Q: What does r²SCAN+rVV10 give for Ag₄ICl₃ (space group I-42m, No. 121)?
A: The ⟨q_Bader⟩(Ag) is 0.52 e, the ⟨q_Bader⟩(I) is -0.32 e and the ⟨q_Bader⟩(Cl) is -0.59 e.

Q: What does DFT-r2SCAN give for WTi₅C₆ (space group C2/m, No. 12)?
A: The average Bader volume per Ti atom is 7.8 Å3, the average Bader volume per W atom is 11.1 Å3 and the average Bader volume per C atom is 11.9 Å3.

Task: estimate the r²SCAN+U result for PdMgCuF₆ (space group P4₂nm, No. 102).
Answer: zz component of the Cu electric-field-gradient tensor in its principal axis system 31.0 ×10²¹ V/m², EFG asymmetry parameter η at the Cu site 0.19, Cu quadrupolar coupling constant C_Q (absolute value) 165 MHz, max. NQR freq. (Cu) 82.9 MHz, zz component of the Mg electric-field-gradient tensor in its principal axis system -0.98 ×10²¹ V/m² and EFG asymmetry parameter η at the Mg site 0.87

Task: estimate the r²SCAN+U shifted to the HSE06 gap result for GaNiNa₂O₄ (space group P2/m, No. 10).
Answer: theoretical absorption onset energy minus bandgap 0.23 eV, direct absorption onset at α = 10 μm⁻¹ 2.25 eV, α_direct at λ = 589 nm 0.00 per μm and limiting efficiency of a 0.5-micrometre-thick solar cell based on the direct absorption spectrum 17.1 %

Q: What does r²SCAN shifted to the HSE06 gap give for Mg₂Ge₂As₃P (space group C2, No. 5)?
A: The long-wavelength index of refraction is 3.06, the electronic dielectric constant is 9.37, the n(589 nm) is 3.73, the double refraction at long wavelengths is 0.070, the optical anisotropy Δn (589 nm) is 0.150 and the direct absorption onset at α = 1 μm⁻¹ is 1.97 eV.

Q: What does r²SCAN+rVV10 give for InTi3Se6 (space group R-3)?
A: The zz component of the In electric-field-gradient tensor in its principal axis system is -4.36 ×10²¹ V/m², the EFG asymmetry parameter η at the In site is 0.00, the In quadrupolar coupling constant C_Q (absolute value) is 81.4 MHz, the max. NQR freq. (In) is 13.6 MHz, the zz component of the Se electric-field-gradient tensor in its principal axis system is 2.74 ×10²¹ V/m² and the EFG asymmetry parameter η at the Se site is 0.16.

Q: What does DFT-r2SCAN give for Pt₄NiCa₂Ge₃ (space group P-4m2, No. 115)?
A: The spectral reflectance R(λ) at 450 nm is 47 %, the spectral reflectance R(λ) at 550 nm is 53 %, the spectral reflectance R(λ) at 633 nm is 61 % and the spectral reflectance R(λ) at 650 nm is 62 %.

Task: estimate the DFT-r2SCAN result for Zn₂NiZr (space group Pmmn, No. 59).
Answer: real part of the dielectric constant at a wavelength of 633 nm -2.2 and imaginary part of the dielectric constant at a wavelength of 633 nm 15

Task: estimate the DFT-r2SCAN result for RhFeSe₂ (space group P-4m2, No. 115).
Answer: Curie–Weiss temperature -1490 K

Q: What does DFT-r2SCAN give for SnAlAg₁₄ (space group Amm2, No. 38)?
A: The volume is 17.6 A^3/atom.

Task: estimate the r²SCAN shifted to the HSE06 gap result for Ga₂LiCsH₈ (space group R-3, No. 148).
Answer: direct absorption onset at α = 1 μm⁻¹ 6.37 eV, theoretical absorption onset energy minus bandgap 0.23 eV, direct absorption onset at α = 10 μm⁻¹ 6.50 eV, α_direct at λ = 589 nm 0.00 per μm and limiting efficiency of a 0.5-micrometre-thick solar cell based on the direct absorption spectrum 0.0 %

Task: estimate the DFT-r2SCAN result for La₂Ge₃ (space group Immm, No. 71).
Answer: average Bader volume per La atom 23.6 Å3 and average Bader volume per Ge atom 26.2 Å3

Task: estimate the r²SCAN+U+rVV10 result for CrBr₂Cl (space group C2/m, No. 12).
Answer: B_0 21 GPa

Task: estimate the DFT-r2SCAN result for Fe₂TmGe₂ (space group I4/mmm, No. 139).
Answer: NN Fe–Ge separation 2.44 Å and NN Tm–Ge separation 3.00 Å

Task: estimate the DFT-r2SCAN result for RuMg₄Y₉ (space group P6₃/mmc, No. 194).
Answer: zz component of the Ru electric-field-gradient tensor in its principal axis system 10.6 ×10²¹ V/m², EFG asymmetry parameter η at the Ru site 0.00, Ru quadrupolar coupling constant C_Q (absolute value) 118 MHz and max. NQR freq. (Ru) 35.4 MHz

Q: What does DFT-r2SCAN give for ZnIr₅Mg₂B₂ (space group P4/mbm, No. 127)?
A: The DOS at E_F with SOC is 0.33 per eV per atom and the atomisation energy per atom including spin-orbit effects is 5.41 eV per atom.

Task: estimate the DFT-r2SCAN result for Er2Mo3O10(SeO3)2·H2O (space group P21/m).
Answer: ΔH_f -2.10 eV per atom

Task: estimate the DFT-r2SCAN result for GaZnHfSc (space group F-43m, No. 216).
Answer: 4s orbital population per Ga atom (occupied states) 1.2, centre of gravity of the occupied Ga 4s states with respect to the Fermi energy -7.03 eV, 4p orbital population per Ga atom (occupied states) 2.7 and centre of gravity of the occupied Ga 4p states with respect to the Fermi energy -2.81 eV

Task: estimate the DFT-r2SCAN result for ZnPtRhV (space group P4mm, No. 99).
Answer: average Bader volume per V atom 9.3 Å3, average Bader volume per Rh atom 16.7 Å3, average Bader volume per Pt atom 18.6 Å3 and average Bader volume per Zn atom 10.8 Å3

Task: estimate the DFT-r2SCAN result for AlY₉Si₃S₂₁ (space group R3, No. 146).
Answer: m_n* parallel to the (001) plane 1.0 m_0 and effective mass of electrons along the crystallographic c axis 0.89 m_0

Q: What does DFT-r2SCAN give for Zn₂Rh₂CoFeTa₂ (space group P-4m2, No. 115)?
A: The L* is 77, the a* value is 0.00, the b* value is 1 and the C*_ab is 1.

Q: What does r²SCAN+rVV10 give for In₂Ca₅Sb₆ (space group Pbam, No. 55)?
A: The ΔH_f is -0.94 eV per atom.

Q: What does DFT-r2SCAN give for Gd2HgPb3 (space group Cmmm)?
A: The Gd-5d N(E_F) per eV per Gd atom is 0.60, the Gd-4f N(E_F) per eV per Gd atom is 0.058, the Hg-5d N(E_F) per eV per Hg atom is 0.020, the Pb-6s N(E_F) per eV per Pb atom is 0.033 and the Pb-6p N(E_F) per eV per Pb atom is 0.38.

Q: What does DFT-r2SCAN give for U3Co3Sb4 (space group I-43d)?
A: The U magnetic moment is 2.01 Bohr magnetons, the Co magnetic moment is -1.30 Bohr magnetons and the Sb magnetic moment is -0.08 Bohr magnetons.